Simulation summary

formula & symmetry & case & functional & result \\
\hline
tetragonal spinel CuCr$_{2}$O$_{4}$ & - & gap: HSE06, wavelength: 589, thickness: 30 & r2SCAN+U with independent particles and HSE06's gap & variation of the optical absorption onset with polarisation 0.04 eV; optical absorption coefficient α at 589 nm 0.00 per μm; photovoltaic efficiency limit for an absorber thickness of 30 nm 10.7 %; high-frequency dielectric constant ε$_{∞}$ in the independent-particle approximation 5.62 \\
Ag$_{2}$HgSiSe$_{2}$S$_{2}$ & C2, No. 5 & - & r2SCAN+rVV10 with independent particles and HSE06's gap & variation of the optical absorption onset with polarisation 0.30 eV; high-frequency dielectric constant ε$_{∞}$ in the independent-particle approximation 7.21; photovoltaic efficiency limit for an absorber thickness of 500 nm 25.3 %; optical absorption coefficient α at 589 nm 4.68 per μm \\
Ag2ZnGeTe4 & I-4 & gap: own, wavelength: 589, thickness: 500 & r2SCAN with independent particles and r2SCANh's gap & variation of the optical absorption onset with polarisation 0.17 eV; optical absorption coefficient α at 589 nm 37.94 per μm; photovoltaic efficiency limit for an absorber thickness of 500 nm 27.9 %; high-frequency dielectric constant ε$_{∞}$ in the independent-particle approximation 10.07 \\
LaCuOTe & P4/nmm, No. 129 & - & r2SCAN with independent particles and HSE06's gap & variation of the optical absorption onset with polarisation 0.78 eV; high-frequency dielectric constant ε$_{∞}$ in the independent-particle approximation 7.51; photovoltaic efficiency limit for an absorber thickness of 500 nm 13.9 %; optical absorption coefficient α at 589 nm 0.00 per μm \\